Relaxed structures from a DFT study of Nb at the coincidence interface of Rh(111) with Ta-terminated WC-type TaN(0001)

They can include metastable forms and reference structures, such as a clean host or a free molecule. Learned potentials proposed many of the starting structures, and made any amorphous part.

A periodic cell (N39NbRh95Ta52), relaxed in r2SCAN with the first 42 atoms held:
187
Lattice="10.7495 0 0 -5.3747 9.3093 0 -5.3747 3.1031 24.1894" pbc="T T T"
Rh 2.995 0.157 0.047
Rh 0.379 0.377 0.047
Rh -3.879 7.311 0.047
N 0.799 2.875 20.367
N 3.673 3.554 20.371
N -4.192 4.278 20.402
N -1.276 5.026 20.371
N 1.623 5.718 20.35
N -6.252 6.426 20.367
N -3.349 7.147 20.393
N -0.427 7.853 20.367
N 2.473 8.575 20.371
N -5.403 9.31 20.393
N -2.502 10.007 20.393
N 0.404 10.711 20.402
N -7.465 11.475 20.402
Ta 0.372 4.586 21.834
Ta 3.23 5.201 21.834
Ta 1.268 7.368 21.834
Ta -3.751 8.821 21.839
Ta 5.277 3.033 21.867
Ta -2.529 3.896 21.867
Ta -4.65 5.93 21.858
Ta -1.665 6.715 21.858
Ta -6.618 8.068 21.858
Ta -0.798 9.489 21.858
Ta -8.628 10.225 21.867
Ta -5.806 11.045 21.858
Ta -2.97 11.681 21.858
Rh 0.361 3.271 24.041
Rh 3.103 3.512 24.026
Rh -1.027 5.54 24.026
Rh 1.623 5.718 23.971
Rh -6.376 5.848 24.041
Rh 0.135 8.035 24.041
Rh -7.955 8.103 24.026
Rh -5.049 8.054 24.039
Rh -2.438 8.081 24.039
Rh -3.767 10.329 24.039
Rh -3.614 5.725 24.094
Rh -6.501 10.251 24.094
Rh -1.139 10.488 24.094
Rh 5.682 1.813 2.128
Rh 8.342 1.875 2.127
Rh 4.305 4.121 2.131
Rh -1.106 4.192 2.133
Rh 1.631 4.165 2.116
Rh 6.96 4.152 2.132
Rh 0.268 6.482 2.118
Rh 2.961 6.503 2.117
Rh 1.661 8.836 2.134
Rh 2.999 1.792 2.163
Rh 0.284 1.893 2.173
Rh -2.468 6.482 2.17
Rh 5.598 6.47 2.177
Rh -3.754 8.817 2.244
Rh -1.022 8.78 2.174
Rh 4.328 8.87 2.164
Rh -1.053 1.087 4.317
Rh 4.304 1.051 4.315
Rh 7.005 1.05 4.322
Rh -2.414 3.4 4.326
Rh 0.278 3.41 4.335
Rh 2.953 3.384 4.334
Rh 5.635 3.375 4.325
Rh -3.776 5.712 4.347
Rh -1.064 5.722 4.339
Rh 1.618 5.701 4.294
Rh 4.28 5.707 4.337
Rh 0.294 8.027 4.335
Rh 2.963 8.036 4.331
Rh 1.62 1.072 4.373
Rh -5.116 8.041 4.378
Rh -2.403 8.036 4.379
Rh -1.079 2.6 6.511
Rh 1.593 2.626 6.547
Rh 4.28 2.619 6.503
Rh 6.987 2.608 6.485
Rh -2.39 4.944 6.516
Rh 0.281 4.943 6.542
Rh 2.942 4.943 6.539
Rh 5.644 4.935 6.515
Rh 4.291 7.244 6.544
Rh -3.751 7.267 6.543
Rh -1.048 7.274 6.546
Rh -5.118 9.588 6.535
Rh -2.418 9.605 6.537
Rh 0.279 9.594 6.528
Rh 2.949 9.567 6.507
Rh 1.615 7.259 6.552
Rh 0.233 1.788 8.731
Rh 8.301 1.777 8.658
Rh 2.917 1.853 8.71
Rh 5.595 1.886 8.653
Rh -1.053 4.128 8.713
Rh 4.308 4.196 8.707
Rh 7.038 4.174 8.654
Rh -2.388 6.512 8.714
Rh 5.688 6.49 8.732
Rh -3.769 8.818 8.725
Nb 1.576 8.806 8.743
Rh 4.294 8.774 8.718
Rh -1.096 8.863 8.739
Rh 1.61 4.162 8.764
Rh 0.26 6.49 8.768
Rh 2.958 6.491 8.77
Rh -2.391 3.279 10.823
Rh 5.707 3.482 10.818
Rh 1.472 10.404 10.865
Rh 0.322 3.306 11.017
Rh 3.038 3.511 11.019
Rh -1.02 5.561 11.031
Rh -3.629 5.683 10.958
Rh 4.336 5.8 11.017
Rh -5.085 8.015 11.021
Rh 2.815 8.034 11.03
Rh -2.428 8.085 11.015
Rh -6.569 10.259 10.975
Rh -3.814 10.348 11.01
Rh -1.129 10.5 10.96
Rh 1.607 5.717 11.121
Rh 0.128 7.981 11.053
Ta -0.429 1.729 13.205
Ta 2.412 2.368 13.206
Ta 5.292 3.036 13.198
Ta -2.526 3.893 13.198
Ta 0.37 4.585 13.245
Ta 3.235 5.199 13.244
Ta -4.64 5.933 13.207
Ta -1.667 6.716 13.21
Ta -6.609 8.078 13.22
Ta -3.747 8.824 13.208
Ta -0.792 9.502 13.208
Ta 2.131 10.215 13.219
Ta 1.274 7.376 13.254
N -2.082 2.164 14.671
N 0.803 2.873 14.699
N 3.679 3.554 14.697
N -4.187 4.284 14.667
N -1.272 5.025 14.699
N 1.626 5.719 14.723
N 4.503 6.428 14.702
N -3.346 7.15 14.669
N -0.425 7.856 14.702
N 2.475 8.581 14.711
N -5.399 9.307 14.67
N -2.5 10.007 14.667
N 0.405 10.711 14.672
Ta 2.455 2.371 16.095
Ta 5.347 3.084 16.091
Ta -2.515 3.814 16.091
Ta 0.382 4.529 16.108
Ta 3.278 5.236 16.108
Ta -4.584 5.954 16.094
Ta -1.687 6.675 16.097
Ta 1.217 7.391 16.112
Ta -6.638 8.11 16.101
Ta -3.748 8.822 16.089
Ta -0.848 9.533 16.095
Ta 2.048 10.259 16.097
Ta -5.813 10.98 16.095
N 0.799 2.853 17.534
N 3.696 3.559 17.534
N -4.169 4.283 17.534
N -1.28 5.006 17.535
N 1.625 5.718 17.537
N -6.229 6.435 17.535
N -3.342 7.15 17.532
N -0.444 7.867 17.535
N 2.461 8.591 17.538
N -5.4 9.305 17.533
N -2.506 10.01 17.532
N 0.391 10.729 17.536
N -7.47 11.456 17.536
Ta 5.345 3.083 18.978
Ta -2.518 3.814 18.978
Ta 0.38 4.529 18.965
Ta 3.276 5.235 18.965
Ta -4.586 5.954 18.973
Ta -1.69 6.675 18.971
Ta 1.217 7.391 18.966
Ta -6.64 8.11 18.972
Ta -3.75 8.821 18.972
Ta -0.849 9.532 18.973
Ta -8.703 10.258 18.98
Ta -5.816 10.979 18.973
Ta -2.922 11.68 18.971

A periodic cell (N39NbRh95Ta52), relaxed in r2SCAN with the first 42 atoms held:
187
Lattice="10.7495 0 0 -5.3747 9.3093 0 -5.3747 3.1031 24.1894" pbc="T T T"
Rh 2.995 0.157 0.047
Rh 0.379 0.377 0.047
Rh -3.879 7.311 0.047
N 0.799 2.875 20.367
N 3.673 3.554 20.371
N -4.192 4.278 20.402
N -1.276 5.026 20.371
N 1.623 5.718 20.35
N -6.252 6.426 20.367
N -3.349 7.147 20.393
N -0.427 7.853 20.367
N 2.473 8.575 20.371
N -5.403 9.31 20.393
N -2.502 10.007 20.393
N 0.404 10.711 20.402
N -7.465 11.475 20.402
Ta 0.372 4.586 21.834
Ta 3.23 5.201 21.834
Ta 1.268 7.368 21.834
Ta -3.751 8.821 21.839
Ta 5.277 3.033 21.867
Ta -2.529 3.896 21.867
Ta -4.65 5.93 21.858
Ta -1.665 6.715 21.858
Ta -6.618 8.068 21.858
Ta -0.798 9.489 21.858
Ta -8.628 10.225 21.867
Ta -5.806 11.045 21.858
Ta -2.97 11.681 21.858
Rh 0.361 3.271 24.041
Rh 3.103 3.512 24.026
Rh -1.027 5.54 24.026
Rh 1.623 5.718 23.971
Rh -6.376 5.848 24.041
Rh 0.135 8.035 24.041
Rh -7.955 8.103 24.026
Rh -5.049 8.054 24.039
Rh -2.438 8.081 24.039
Rh -3.767 10.329 24.039
Rh -3.614 5.725 24.094
Rh -6.501 10.251 24.094
Rh -1.139 10.488 24.094
Rh 5.686 1.819 2.133
Rh 8.35 1.877 2.127
Rh 4.309 4.126 2.128
Rh -1.098 4.196 2.126
Rh 1.637 4.167 2.115
Rh 6.964 4.157 2.128
Rh 0.275 6.489 2.116
Rh 2.966 6.508 2.122
Rh 1.668 8.843 2.127
Rh 3.004 1.797 2.165
Rh 0.29 1.896 2.177
Rh -2.464 6.49 2.17
Rh 5.603 6.477 2.178
Rh -3.751 8.825 2.244
Rh -1.018 8.79 2.172
Rh 4.334 8.877 2.168
Rh -1.058 1.087 4.347
Rh 4.324 1.054 4.34
Rh 7.013 1.062 4.318
Rh -2.394 3.419 4.292
Rh 0.286 3.419 4.337
Rh 2.948 3.402 4.306
Rh 5.644 3.385 4.32
Rh -3.766 5.718 4.347
Rh -1.056 5.728 4.335
Rh 1.626 5.722 4.322
Rh 4.289 5.71 4.338
Rh 0.301 8.019 4.306
Rh 2.97 8.044 4.337
Rh 1.63 1.081 4.376
Rh -5.105 8.047 4.377
Rh -2.395 8.044 4.377
Rh -1.069 2.62 6.508
Rh 1.609 2.638 6.536
Rh 4.309 2.631 6.525
Rh 6.996 2.615 6.489
Rh 2.959 4.946 6.541
Rh 5.661 4.947 6.513
Rh -2.381 4.951 6.506
Rh 4.303 7.248 6.548
Rh -3.734 7.269 6.543
Rh -1.036 7.284 6.537
Rh 1.621 7.267 6.542
Rh -5.101 9.598 6.543
Rh -2.406 9.613 6.538
Rh 0.285 9.609 6.513
Rh 2.964 9.58 6.511
Rh 0.291 4.954 6.551
Rh 0.252 1.801 8.739
Rh 8.33 1.79 8.657
Rh 2.925 1.864 8.707
Nb 5.617 1.888 8.676
Rh -1.039 4.142 8.706
Rh -3.693 4.187 8.653
Rh 4.323 4.212 8.71
Rh -5.042 6.499 8.732
Rh -2.369 6.522 8.716
Rh -3.744 8.828 8.721
Rh 1.595 8.814 8.709
Rh 4.313 8.787 8.715
Rh -1.083 8.886 8.734
Rh 1.63 4.17 8.766
Rh 0.275 6.505 8.764
Rh 2.967 6.509 8.771
Rh -2.372 3.293 10.815
Rh 5.726 3.531 10.853
Rh 1.504 10.412 10.853
Rh 0.343 3.32 11.017
Rh 3.06 3.527 11.032
Rh -0.996 5.59 11.021
Rh -3.603 5.708 10.966
Rh 4.34 5.839 11.019
Rh -5.057 8.031 11.012
Rh -2.4 8.101 11.021
Rh 0.183 8.054 11.019
Rh 2.812 8.072 11.034
Rh -6.536 10.271 10.971
Rh -3.79 10.364 11.015
Rh -1.13 10.519 10.979
Rh 1.625 5.73 11.115
Ta -0.433 1.728 13.208
Ta 2.407 2.368 13.212
Ta 5.285 3.01 13.213
Ta -2.538 3.884 13.196
Ta 0.368 4.584 13.242
Ta 3.236 5.193 13.243
Ta -4.646 5.923 13.206
Ta -1.672 6.707 13.209
Ta 1.272 7.371 13.245
Ta -6.614 8.069 13.211
Ta -3.748 8.821 13.209
Ta -0.797 9.484 13.218
Ta 2.122 10.222 13.218
N -2.088 2.157 14.672
N 0.801 2.872 14.7
N 3.677 3.55 14.7
N -4.191 4.277 14.672
N -1.277 5.02 14.697
N 1.625 5.716 14.721
N 4.5 6.425 14.701
N -3.348 7.145 14.667
N -0.427 7.851 14.702
N 2.474 8.572 14.702
N -5.4 9.308 14.669
N -2.504 10.002 14.671
N 0.401 10.702 14.68
Ta 2.453 2.368 16.097
Ta 5.344 3.081 16.096
Ta -2.518 3.811 16.091
Ta 0.379 4.526 16.107
Ta 3.277 5.233 16.108
Ta -4.586 5.951 16.094
Ta -1.69 6.671 16.096
Ta 1.216 7.387 16.109
Ta -6.64 8.107 16.097
Ta -3.751 8.819 16.089
Ta -0.85 9.528 16.098
Ta 2.046 10.254 16.097
Ta -5.816 10.976 16.095
N 0.797 2.851 17.534
N 3.694 3.557 17.536
N -4.17 4.281 17.535
N -1.282 5.003 17.534
N 1.624 5.716 17.536
N -6.231 6.433 17.534
N -3.344 7.148 17.532
N -0.445 7.864 17.535
N 2.459 8.589 17.536
N -5.402 9.303 17.532
N -2.507 10.008 17.533
N 0.39 10.725 17.538
N -7.471 11.453 17.536
Ta 5.344 3.082 18.979
Ta -2.518 3.813 18.978
Ta 0.379 4.528 18.964
Ta 3.276 5.234 18.965
Ta -4.587 5.953 18.973
Ta -1.691 6.673 18.971
Ta 1.216 7.389 18.965
Ta -6.641 8.109 18.972
Ta -3.751 8.82 18.972
Ta -0.85 9.53 18.974
Ta -8.704 10.257 18.98
Ta -5.817 10.978 18.973
Ta -2.922 11.678 18.971

A periodic cell (N39NbRh95Ta52), relaxed in r2SCAN with the first 42 atoms held:
187
Lattice="10.7495 0 0 -5.3747 9.3093 0 -5.3747 3.1031 24.1894" pbc="T T T"
Rh 2.995 0.157 0.047
Rh 0.379 0.377 0.047
Rh -3.879 7.311 0.047
N 0.799 2.875 20.367
N 3.673 3.554 20.371
N -4.192 4.278 20.402
N -1.276 5.026 20.371
N 1.623 5.718 20.35
N -6.252 6.426 20.367
N -3.349 7.147 20.393
N -0.427 7.853 20.367
N 2.473 8.575 20.371
N -5.403 9.31 20.393
N -2.502 10.007 20.393
N 0.404 10.711 20.402
N -7.465 11.475 20.402
Ta 0.372 4.586 21.834
Ta 3.23 5.201 21.834
Ta 1.268 7.368 21.834
Ta -3.751 8.821 21.839
Ta 5.277 3.033 21.867
Ta -2.529 3.896 21.867
Ta -4.65 5.93 21.858
Ta -1.665 6.715 21.858
Ta -6.618 8.068 21.858
Ta -0.798 9.489 21.858
Ta -8.628 10.225 21.867
Ta -5.806 11.045 21.858
Ta -2.97 11.681 21.858
Rh 0.361 3.271 24.041
Rh 3.103 3.512 24.026
Rh -1.027 5.54 24.026
Rh 1.623 5.718 23.971
Rh -6.376 5.848 24.041
Rh 0.135 8.035 24.041
Rh -7.955 8.103 24.026
Rh -5.049 8.054 24.039
Rh -2.438 8.081 24.039
Rh -3.767 10.329 24.039
Rh -3.614 5.725 24.094
Rh -6.501 10.251 24.094
Rh -1.139 10.488 24.094
Rh 5.666 1.815 2.128
Rh 8.33 1.876 2.127
Rh 4.287 4.123 2.128
Rh -1.117 4.192 2.134
Rh 1.617 4.165 2.119
Rh 6.944 4.154 2.124
Rh 0.258 6.483 2.114
Rh 2.945 6.505 2.12
Rh 1.649 8.838 2.129
Rh 2.984 1.795 2.168
Rh 0.269 1.895 2.173
Rh -2.481 6.485 2.163
Rh 5.582 6.474 2.172
Rh -3.77 8.821 2.24
Rh -1.034 8.784 2.175
Rh 4.313 8.876 2.165
Rh 4.294 1.048 4.341
Rh -1.091 1.076 4.344
Rh 6.981 1.052 4.317
Rh -2.439 3.404 4.309
Rh 0.248 3.417 4.323
Rh 2.93 3.391 4.331
Rh 5.611 3.383 4.313
Rh -3.802 5.716 4.337
Rh -1.089 5.723 4.324
Rh 1.595 5.72 4.319
Rh 4.258 5.711 4.332
Rh 0.273 8.03 4.329
Rh 2.941 8.04 4.336
Rh 1.595 1.072 4.367
Rh -5.137 8.042 4.371
Rh -2.429 8.035 4.365
Rh -1.111 2.611 6.507
Rh 1.548 2.638 6.505
Rh 4.252 2.631 6.496
Rh 6.972 2.622 6.455
Rh -2.426 4.945 6.496
Rh 0.243 4.944 6.542
Rh 2.911 4.949 6.545
Rh 5.617 4.943 6.506
Rh 4.265 7.25 6.543
Rh -3.778 7.267 6.532
Rh -1.08 7.252 6.502
Rh -5.143 9.591 6.534
Rh -2.446 9.603 6.522
Rh 0.239 9.599 6.51
Rh 2.918 9.574 6.518
Rh 1.579 7.263 6.553
Rh 5.578 1.89 8.646
Rh 6.997 4.179 8.642
Rh 0.193 1.801 8.716
Rh 8.261 1.782 8.667
Rh 2.874 1.87 8.686
Rh -1.101 4.127 8.714
Rh 4.26 4.216 8.695
Rh -2.422 6.512 8.705
Rh 5.66 6.497 8.732
Rh -3.802 8.823 8.712
Rh -1.133 8.838 8.723
Rh 1.537 8.82 8.734
Rh 4.266 8.791 8.725
Rh 1.561 4.165 8.759
Rh 0.223 6.493 8.761
Rh 2.913 6.506 8.775
Rh -2.474 3.277 10.819
Rh 5.64 3.506 10.803
Nb -1.241 10.508 10.76
Rh -3.674 5.686 10.944
Rh 1.345 10.367 10.908
Rh 0.247 3.316 11.011
Rh 2.983 3.515 11.022
Rh -1.068 5.57 11.023
Rh 4.285 5.831 11.01
Rh -5.113 8.032 11.008
Rh -2.461 8.093 11.013
Rh -6.617 10.272 10.982
Rh -3.863 10.375 10.995
Rh 1.562 5.738 11.119
Rh 0.107 7.972 11.064
Rh 2.749 8.078 11.052
Ta -0.413 1.715 13.209
Ta 2.425 2.359 13.22
Ta 5.332 3.026 13.197
Ta -2.494 3.902 13.194
Ta 0.378 4.587 13.241
Ta 3.252 5.194 13.243
Ta -4.63 5.941 13.203
Ta -1.641 6.732 13.214
Ta -6.596 8.071 13.211
Ta -3.71 8.829 13.207
Ta 2.159 10.23 13.226
Ta 1.297 7.37 13.256
Ta -0.746 9.47 13.254
N -2.062 2.164 14.675
N 0.819 2.872 14.7
N 3.699 3.545 14.689
N -4.165 4.285 14.662
N -1.255 5.028 14.703
N 1.641 5.715 14.725
N 4.516 6.425 14.701
N -3.333 7.152 14.669
N -0.406 7.85 14.711
N 2.493 8.58 14.709
N -5.383 9.306 14.669
N -2.484 10 14.679
N 0.437 10.712 14.682
Ta 2.47 2.369 16.099
Ta 5.363 3.084 16.092
Ta -2.501 3.816 16.091
Ta 0.395 4.529 16.108
Ta 3.292 5.233 16.107
Ta -4.571 5.953 16.093
Ta -1.677 6.674 16.101
Ta 1.232 7.39 16.115
Ta -6.626 8.108 16.099
Ta -3.737 8.82 16.091
Ta -0.834 9.533 16.105
Ta 2.064 10.258 16.102
Ta -5.799 10.979 16.096
N 0.809 2.853 17.534
N 3.706 3.558 17.534
N -4.16 4.282 17.534
N -1.271 5.005 17.536
N 1.635 5.717 17.537
N -6.22 6.434 17.534
N -3.335 7.149 17.533
N -0.434 7.867 17.538
N 2.471 8.59 17.539
N -5.391 9.304 17.533
N -2.496 10.009 17.536
N 0.401 10.729 17.539
N -7.46 11.456 17.537
Ta 5.349 3.084 18.979
Ta -2.513 3.814 18.978
Ta 0.384 4.529 18.965
Ta 3.281 5.234 18.964
Ta -4.582 5.953 18.973
Ta -1.685 6.674 18.972
Ta 1.221 7.39 18.967
Ta -6.636 8.109 18.972
Ta -3.746 8.821 18.973
Ta -0.844 9.532 18.977
Ta -8.698 10.258 18.982
Ta -5.811 10.979 18.974
Ta -2.917 11.679 18.972

A slab (N39NbRh95Ta52, net moment 5.6 μB), relaxed in r2SCAN with the first 42 atoms held:
187
Lattice="10.7495 0 0 -5.3747 9.3093 0 0 0 34.85" pbc="T T F"
N 0.803 2.876 13.643
N 3.677 3.555 13.647
N -1.272 5.027 13.647
N 1.627 5.719 13.626
N 4.501 6.427 13.643
N -0.423 7.855 13.643
N 2.477 8.576 13.647
N 10.725 0.002 13.669
N 2.876 0.699 13.669
N 5.783 1.403 13.678
N 8.663 2.167 13.678
N 6.561 4.279 13.678
N -3.345 7.148 13.669
Ta 4.581 0.181 15.133
Ta 7.5 0.917 15.143
Ta -0.427 1.738 15.133
Ta 2.408 2.373 15.134
Ta 5.281 3.034 15.143
Ta 8.224 3.897 15.143
Ta 0.376 4.587 15.11
Ta 3.234 5.202 15.11
Ta 6.103 5.931 15.133
Ta -1.661 6.716 15.134
Ta 1.272 7.369 15.11
Ta 4.135 8.069 15.134
Ta -3.747 8.822 15.115
Rh 1.627 5.719 17.247
Rh 1.612 1.021 17.314
Rh 0.365 3.272 17.317
Rh 3.107 3.513 17.302
Rh -1.023 5.542 17.302
Rh 4.377 5.85 17.317
Rh 0.139 8.036 17.317
Rh -2.434 8.082 17.314
Rh 2.798 8.104 17.302
Rh 5.704 8.055 17.314
Rh 9.627 0.943 17.37
Rh 4.24 1.18 17.37
Rh 7.139 5.726 17.37
Rh 6.875 1.106 17.512
Rh 8.373 3.261 17.512
Rh 5.757 3.482 17.512
Ta 4.521 0.229 6.504
Ta 7.415 0.946 6.505
Ta -0.44 1.661 6.504
Ta 2.454 2.376 6.503
Ta 5.349 3.093 6.505
Ta 8.241 3.809 6.505
Ta 0.386 4.525 6.5
Ta 3.281 5.241 6.5
Ta 6.175 5.957 6.504
Ta -1.681 6.674 6.503
Ta 1.213 7.391 6.5
Ta 4.108 8.107 6.503
Ta -3.748 8.822 6.505
N 2.868 0.705 7.97
N 5.762 1.422 7.971
N 8.656 2.139 7.971
N 0.8 2.854 7.968
N 3.695 3.569 7.968
N 6.588 4.287 7.971
N -1.269 5.003 7.968
N 1.627 5.719 7.964
N 4.522 6.436 7.968
N -3.335 7.152 7.97
N -0.441 7.868 7.968
N 2.455 8.585 7.968
N 5.349 9.301 7.97
Ta 4.522 0.228 9.37
Ta 7.417 0.946 9.371
Ta -0.44 1.663 9.37
Ta 2.455 2.376 9.367
Ta 5.348 3.092 9.371
Ta 8.241 3.81 9.371
Ta 0.386 4.526 9.363
Ta 3.281 5.241 9.363
Ta 6.174 5.957 9.37
Ta -1.682 6.674 9.367
Ta 1.215 7.391 9.363
Ta 4.109 8.107 9.367
Ta -3.748 8.822 9.37
N 2.87 0.704 10.811
N 5.765 1.421 10.813
N 8.655 2.143 10.813
N 0.8 2.855 10.804
N 3.696 3.566 10.805
N 6.585 4.285 10.813
N -1.272 5.005 10.805
N 1.627 5.719 10.796
N 4.521 6.435 10.804
N -3.337 7.151 10.811
N -0.44 7.867 10.804
N 2.458 8.588 10.805
N 5.349 9.303 10.811
Ta 2.456 2.373 12.246
Ta 0.384 4.53 12.235
Ta 3.279 5.237 12.235
Ta -1.685 6.675 12.246
Ta 1.219 7.391 12.235
Ta 4.111 8.11 12.246
Ta 4.528 0.224 12.25
Ta 7.423 0.948 12.256
Ta -0.439 1.67 12.25
Ta 5.347 3.086 12.256
Ta 8.236 3.815 12.256
Ta 6.167 5.955 12.25
Ta -3.748 8.822 12.251
Rh 0.276 0.277 19.597
Rh 2.966 0.301 19.587
Rh 5.604 0.264 19.642
Rh 8.29 0.275 19.631
Rh -1.01 2.58 19.637
Rh 1.668 2.637 19.595
Rh 4.332 2.669 19.634
Rh -2.363 4.901 19.636
Rh 0.314 4.92 19.603
Rh 2.973 4.982 19.603
Rh 5.666 5.007 19.637
Rh -1.062 7.226 19.602
Rh -3.73 7.27 19.588
Rh 1.592 7.256 19.603
Rh 4.277 7.296 19.596
Rh 7.006 2.613 19.702
Rh 0.304 1.825 21.805
Rh 5.649 1.843 21.835
Rh 8.339 1.835 21.812
Rh 2.99 1.851 21.781
Rh -1.041 4.145 21.815
Rh 1.644 4.162 21.802
Rh 4.325 4.192 21.817
Rh 7.01 4.175 21.834
Rh -2.405 6.488 21.806
Rh 0.274 6.483 21.801
Rh 2.969 6.51 21.802
Rh 5.662 6.506 21.782
Rh -3.748 8.823 21.795
Rh -1.082 8.814 21.805
Rh 1.604 8.818 21.815
Rh 4.311 8.827 21.806
Rh 1.631 1.061 24.01
Rh 4.31 1.058 24.016
Rh 7.005 1.06 24.018
Rh 9.704 1.06 24.009
Rh 0.295 3.384 24.01
Rh 2.975 3.39 24.009
Rh 5.659 3.395 24.021
Rh 8.354 3.39 24.018
Rh -1.06 5.715 24.011
Rh 1.633 5.717 24.004
Rh 4.315 5.727 24.012
Rh 7 5.728 24.015
Rh -2.411 8.047 24.016
Rh 0.281 8.043 24.014
Rh 2.976 8.05 24.008
Rh 5.66 8.054 24.01
Rh 2.959 0.287 26.2
Rh 5.658 0.288 26.189
Rh 8.359 0.288 26.192
Rh -1.052 2.606 26.191
Rh 1.626 2.604 26.196
Rh 4.312 2.613 26.192
Rh 7.005 2.614 26.191
Rh -2.405 4.944 26.188
Rh 0.285 4.938 26.187
Rh 2.973 4.943 26.188
Rh 5.658 4.947 26.192
Rh -3.756 7.281 26.199
Rh -1.066 7.27 26.19
Rh 1.63 7.272 26.187
Rh 4.319 7.282 26.194
Nb 0.286 0.29 26.294
Rh 5.663 1.834 28.337
Rh -1.061 4.177 28.34
Rh 1.637 4.177 28.339
Rh 4.316 4.169 28.336
Rh 7.008 4.168 28.337
Rh -2.395 6.484 28.344
Rh 0.287 6.493 28.335
Rh 2.967 6.486 28.34
Rh -1.043 8.817 28.344
Rh 1.619 8.82 28.341
Rh 0.288 1.846 28.392
Rh 2.97 1.833 28.356
Rh 8.358 1.836 28.352
Rh 5.659 6.503 28.355
Rh -3.74 8.819 28.396
Rh 4.312 8.82 28.394
